Simulation summary

Zr5Co2Bi [I4/mcm] / DFT-r2SCAN / hydrostatic bulk modulus: 90.4 GPa